Calculated properties

SrAlH5 (Pbcm) / r2SCAN shifted to the HSE06 gap / zero-frequency electronic refractive index: 2.00 / optical dielectric constant: 4.01 / n(589 nm): 2.07 / long-wavelength Δn: 0.042 / birefringence at a wavelength of 589 nm: 0.047 / Abbe no.: 22
Na3Sc3RuO8 (R-3m) / r2SCAN shifted to the HSE06 gap / zero-frequency electronic refractive index: 1.95 / optical dielectric constant: 3.81 / n(589 nm): 2.06 / long-wavelength Δn: 0.198 / birefringence at a wavelength of 589 nm: 0.313 / photon energy at which the direct absorption coefficient reaches 1 μm⁻¹: 2.20 eV
KTl2ReF8 (P2/m) / r2SCAN shifted to the HSE06 gap / zero-frequency electronic refractive index: 1.66 / optical dielectric constant: 2.77 / n(589 nm): 1.92 / long-wavelength Δn: 0.136 / birefringence at a wavelength of 589 nm: 0.692 / photon energy at which the direct absorption coefficient reaches 1 μm⁻¹: 2.09 eV
Cs3PuO4(OH)2·H2O (P21/c) / r2SCAN shifted to the HSE06 gap / zero-frequency electronic refractive index: 1.76 / optical dielectric constant: 3.08 / n(589 nm): 1.79 / long-wavelength Δn: 0.111 / birefringence at a wavelength of 589 nm: 0.120 / Abbe no.: 28
CaPr2B10O19 (C2) / r2SCAN shifted to the HSE06 gap / zero-frequency electronic refractive index: 1.69 / optical dielectric constant: 2.85 / n(589 nm): 1.70 / long-wavelength Δn: 0.052 / birefringence at a wavelength of 589 nm: 0.055 / Abbe no.: 71
La2MgHfO6 (P21/c) / r2SCAN shifted to the HSE06 gap / zero-frequency electronic refractive index: 2.01 / optical dielectric constant: 4.05 / n(589 nm): 2.04 / long-wavelength Δn: 0.032 / birefringence at a wavelength of 589 nm: 0.034 / Abbe no.: 44
NaSrPaO4 (Imma) / r2SCAN shifted to the HSE06 gap / zero-frequency electronic refractive index: 1.74 / optical dielectric constant: 3.04 / n(589 nm): 1.77 / long-wavelength Δn: 0.109 / birefringence at a wavelength of 589 nm: 0.115 / Abbe no.: 41
CsPdH (Cmcm) / r2SCAN+rVV10 shifted to the HSE06 gap / zero-frequency electronic refractive index: 2.28 / optical dielectric constant: 5.18 / n(589 nm): 2.62 / long-wavelength Δn: 0.247 / birefringence at a wavelength of 589 nm: 0.663 / photon energy at which the direct absorption coefficient reaches 1 μm⁻¹: 2.22 eV